{"compound": "trigonal AgCoCuIr", "space_group": "P3m1", "method": "SevenNet-l3i5 (machine-learned potential)", "elastic constant C44 [GPa]": 43.18, "Poisson's ratio (Hill average)": 0.342, "longitudinal speed of sound in a polycrystal [km/s]": 4.528, "transverse speed of sound in a polycrystal [km/s]": 2.221, "elastic Debye temperature [K]": 308.4}
{"compound": "rhombohedral Al2B2P3Sb", "space_group": "R3m", "method": "PET-MAD-S 1.6 (machine-learned potential)", "elastic constant C44 [GPa]": 51.82, "Poisson's ratio (Hill average)": 0.232, "Vickers hardness (empirical estimate) [GPa]": 9.598, "longitudinal speed of sound in a polycrystal [km/s]": 7.317, "transverse speed of sound in a polycrystal [km/s]": 4.320, "elastic Debye temperature [K]": 546.9}
{"compound": "tetragonal Ag2CoO2Se2Sr2", "space_group": "I4/mmm", "method": "MACE-MPA-0 (machine-learned potential)", "elastic constant C44 [GPa]": 25.80, "Poisson's ratio (Hill average)": 0.273, "longitudinal speed of sound in a polycrystal [km/s]": 3.729, "transverse speed of sound in a polycrystal [km/s]": 2.084, "elastic Debye temperature [K]": 259.9}
{"compound": "hexagonal N5W2Zr3", "space_group": "P-6m2", "method": "PET-OMat-S (machine-learned potential)", "elastic constant C44 [GPa]": 145.3, "Poisson's ratio (Hill average)": 0.241, "longitudinal speed of sound in a polycrystal [km/s]": 6.939, "transverse speed of sound in a polycrystal [km/s]": 4.051, "elastic Debye temperature [K]": 593.5}
{"compound": "tetragonal FeIr2Nb", "space_group": "P4/mmm", "method": "MACE-MPA-0 (machine-learned potential)", "elastic constant C44 [GPa]": 150.5, "Poisson's ratio (Hill average)": 0.282, "longitudinal speed of sound in a polycrystal [km/s]": 5.525, "transverse speed of sound in a polycrystal [km/s]": 3.046, "elastic Debye temperature [K]": 414.7}
{"compound": "cubic CaLa2O4", "space_group": "Fd-3m", "method": "DFT (r2SCAN)", "elastic constant C44 [GPa]": 41.12, "Poisson's ratio (Hill average)": 0.332, "longitudinal speed of sound in a polycrystal [km/s]": 5.465, "transverse speed of sound in a polycrystal [km/s]": 2.744, "elastic Debye temperature [K]": 345.6}
{"compound": "tetragonal As2B4NP", "space_group": "P-4m2", "method": "MACE-MPA-0 (machine-learned potential)", "remark": "doubtful: it relaxed to a cell whose proportions differ from the given one's by over 8%", "elastic constant C44 [GPa]": 133.4, "Poisson's ratio (Hill average)": 0.277, "Vickers hardness (empirical estimate) [GPa]": 13.73, "longitudinal speed of sound in a polycrystal [km/s]": 8.209, "transverse speed of sound in a polycrystal [km/s]": 4.559, "elastic Debye temperature [K]": 673.8}
{"compound": "hexagonal AlCo2", "space_group": "P63/mmc", "method": "EAM (force field)", "elastic constant C44 [GPa]": 23.30, "Poisson's ratio (Hill average)": 0.372, "longitudinal speed of sound in a polycrystal [km/s]": 5.603, "transverse speed of sound in a polycrystal [km/s]": 2.530, "elastic Debye temperature [K]": 365.0}